First-principles data

InPSe2S2 in C2, (100) surface, ending in S over Se | r2SCAN+rVV10 | surface relaxation Δz of the outer S atoms (relative to the slab center, outward positive): -0.09 Å
(110) monoclinic Ga2Pt2Ba surface in P21/c, terminated by Ba over BaGa | r²SCAN | average surface stress (fxx + fyy)/2 (positive in tension): 0.1 N/m